Simulation summary

PBEsol predicts that a Ga substitutional on Al in zinc blende AlSb (1 out of 27) has a lattice constant a of 6.167 Å, a mean distance from the doped site to its 4 nearest neighbours of 2.657 Å and a change in volume per atom of -0.090 %.
LDA gives an As substitutional on Se (next to 3 Mo) in TiMoSe4 (P-6m2, no. 187) (25% As doping) a density of states within about 0.4 eV of the Fermi level of 0.669 states/eV per atom.
SevenNet-0 (machine-learned potential) predicts that InCu3O2 (R-3m) (remark: doubtful: it relaxed to a cell whose proportions differ from the given one's by over 8%) has a bulk modulus of 77 GPa.
PBEsol gives the (100) face of alpha-LiSiNO (7.8 Å slab) an ionization potential of 6.1 eV.
PBEsol predicts that neutral interstitial H in Pb2HfZrO6 (R3m, no. 160) (30-atom simulation cell) has a net spin moment of the cell of 1 μB.
PBEsol gives a neutral Se vacancy in Zn3SeTe2 (I-4m2) (30-atom cell) a mean outward shift of the defect site's first shell of neighbours of 0.027 Å and a largest shift of a host atom of 0.771 Å.
PBE predicts that MnIrB4 (Pmm2) (remark: without LO-TO splitting) has a highest zone-center phonon of 892 cm-1.
LDA predicts that In substituting for Ge in GeSiC2 (P-4m2) (1 in 8) (remark: doubtful: it includes the strain energy of another functional's geometry) has a substitution energy of 2.7 eV.